First-principles data

| Formula | Space group | System | Functional | Remark | Fermi contact term of the ¹¹⁹Sn hyperfine interaction [MHz] | ¹¹⁹Sn dipolar hyperfine coupling T (A∥ = a$_{iso}$ + 2T) [MHz] |
|---|---|---|---|---|---|---|
| rutile SnO$_{2}$ | P4$_{2}$/mnm | pair made of a Ga substitutional on Sn and a Ga substitutional on Sn, charge -1, spin 1/2, about Cs symmetry, nucleus: Sn with 6 O at 2.05 to 2.10 Å, 3.64 Å from the atom with the most spin | PBEsol on HSE06 geometries | the isotropic part lacks core polarization | 29.8 | -0.40 |